DFT results

optB86b-vdW predicts that the WS2(1L)/Al2Se3(1L) stack (polar Al2Se3, α-In2Se3 prototype) (2×2 on √3×√3 cells, rotated by 30°, the polar layer strained to fit, the polar layer's dipole towards WS2, which lies on its fourfold side) (remark: not checked against measurements) has a conduction band minimum of WS2 relative to the vacuum level below the polar layer of -5.713 eV.